* Zn₃MgCa₃ (Imm2): HISS cell volume per atom 27.0 Å³ per atom
* GaFeMo (I4mm): hybrid DFT (HSE06) (remark: doubtful) formation energy per atom 0.42 eV atom⁻¹